compound	space group	system	method	lattice constant a [Å]	lattice constant b [Å]	lattice constant c [Å]	density [g/cm³]	mean distance to the nearest neighbour [Å]	shortest distance from Zr to its first shell of neighbours [Å]
ZrTi3N2	Imma	at 8 GPa	r2SCAN	6.124	6.907	7.253	5.691	2.076	2.164